formula; case; method; remark; result
Si(001) surface covered with Si4O5N2; Si dangling bond (backed by three Si, a model of the Pb1 centre) with As in place of the Si near the interface, 1.1 Å into the Si from interface 2; TASK; "one site in one model; shallow levels aren't counted"; charge state stable for all Fermi levels in the Si band gap 0.00 e
Si2Cl6 adsorbed on Si/Ti-terminated C54-TiSi2(131) (axes a < b < c); -; optB88-vdW//rev-vdW-DF2; the same calculation in rev-vdW-DF2 missed its lab check on binding energies; "harmonic ΔG_ads at 200 °C, 10 Pa 0.03 eV; harmonic ΔG_ads at 300 °C, 10 Pa 0.29 eV; harmonic ΔG_ads at 400 °C, 10 Pa 0.55 eV"